Computed values

[HSE06 on r2SCAN geometries] underdense amorphous InGaZnO4 of density 4.75 g/cm³, Zn atom (bonded to 4 O at 1.90 to 2.10 Å), quenched, defect-free, sample ID 6 (remark: such values missed their lab check; a learned potential made the glass): C_Q(⁶⁷Zn) = 28.1 MHz